Formula  Space group  Case  Method  Remark  Result
CO on clean Ni(100)  -  not dissociated, surface concentration 1.04E14 cm-2  RPBE  -  shortest bond from adsorbate C to surface Ni 2.06 Å
diamond (C)  -  complex formed by a substitutional Sn atom and a substitutional Be atom, in the q = 0 charge state  DFT-r2SCAN  such values missed their lab check; one k-point can split like atoms by about 0.3 eV  initial-state C 1s binding-energy shift from the perfect crystal (mean over 3 atoms 1.7 Å from the defect's centre) -1.02 eV; initial-state C 1s binding-energy shift from the perfect crystal (mean over 3 atoms 2.6 Å from the defect's centre, the lower in value of 2 sorts there) -1.58 eV; initial-state C 1s binding-energy shift from the perfect crystal (mean over 3 atoms 2.6 Å from the defect's centre, the higher in value of 2 sorts there) 0.76 eV; initial-state C 1s binding-energy shift from the perfect crystal (mean over 2 atoms 3.0 Å from the defect's centre) -0.10 eV; initial-state C 1s binding-energy shift from the perfect crystal (mean over 3 atoms 3.1 Å from the defect's centre) 0.61 eV
beta-Ga$_2$O$_3$  -  Na substituting for Ga, Ga site with O coordination number 6 and average bond distance 2.00 Å, supercell moment 1 μB for charge +1, 0 μB for charge 0  DFT-HSE06  -  transition level above valence band (+1/0) 0.91 eV; transition level below conduction band (+1/0) 3.30 eV
the aqueous cleavage of the Si-Si bond of SiH(OSiH3)(SiH3)-SiH3 (a cluster model of silicon's native oxide) by NH2O⁻  -  3 further explicit waters, etchant at 1 mol/L, associative path  LC-ωPBE-D3(BJ)/SMD//B3LYP-D4  this method missed its lab check  Gibbs energy barrier at 25 °C (largest rise from the reactants or any minimum reached first) 66.1 kJ/mol; log10 of the Eyring rate per bond in s⁻¹ (25 °C, 1 mol/L of etchant) 1.2
SiC  P63mc  recoiling Si atom, 4H polytype, on one of the polytype's inequivalent sites, bonded to 4 C, 192-atom cell at 0 K, kicked about 3° off [000-1], 68° from pointing at a bonded neighbour, on a line that passes 0.2 Å from the C atom 3.1 Å ahead  r²SCAN molecular dynamics  -  farthest excursion of the struck atom (after a recoil of 11.9 eV) 1.55 Å; farthest excursion of the struck atom (after a recoil of 14.3 eV) 1.64 Å; farthest excursion of the struck atom (after a recoil of 17.2 eV) 1.73 Å; farthest excursion of the struck atom (after a recoil of 20.6 eV) 1.83 Å; farthest excursion of the struck atom (after a recoil of 24.8 eV) 1.92 Å; farthest excursion of the struck atom (after a recoil of 29.7 eV) 2.03 Å
a single P adatom on bare ZrN(100)  -  -  rev-vdW-DF2  not checked against measurements; the program warned about an electronic state  adsorption energy from the free atom (negative if bound) -4.474 eV
Si(100)-(2×1), with one Cl on each dimer atom  -  etch step (*Si)2(*SiCl)SiCl → the surface without it + SiCl2(g) (SiCl2 leaving, with its neighbour's Cl; doped with As; As in place of a subsurface Si, two bonds from the site), 1.18 nm² cell  r²SCAN+rVV10  this method missed its lab check on barriers; a state is metallic, and so sensitive to the k-mesh; for the first to leave a perfect terrace; for very heavy doping, and the dopant's effect is uncertain by about 0.1 eV; the products lie above the transition state; the saddle covers only part of the step  activation barrier 1.69 eV; overall barrier (largest rise from any state to a later one, desorption included) 4.97 eV
C-decorated Σ9 (114)[1-10] symmetric tilt grain boundary in fcc Rh  -  interstitial solute, areal density 0.82 nm⁻²  DFT-r2SCAN  -  shortest C-Rh distance 1.99 Å; Bader charge of the C solute -0.59 e; expansion normal to the boundary, relative to the clean one 0.05 Å